Computed values

As dangling bond (backed by two Ga and one As) with O in place of the As near the interface of Al2O3 on As-terminated GaAs(001), 1.2 Å from interface 2 on the GaAs side, bottom As-terminated GaAs(001) surface in contact with Al2O3 / HSE06 (remark: one site in one model; not checked against measurements) / passivation reaction energy (negative if exothermic) exchanging atoms with O2 molecules and grey As (Fermi level at mid-gap of GaAs) -0.65 eV